gas-phase ligand exchange TaH3Cp2 + Al(CH3)3 → TaH3(CH3)Cp + Al(CH3)2Cp
functional: transition-state theory with Eckart tunneling on ωB97M-V//ωB97X-D3(BJ)
remark: not checked against measurements
log₁₀ reaction probability per collision (100 °C, high-pressure limit): -29.0
log₁₀ reaction probability per collision (200 °C, high-pressure limit): -24.2
log₁₀ reaction probability per collision (300 °C, high-pressure limit): -21.1
log₁₀ reaction probability per collision (400 °C, high-pressure limit): -18.8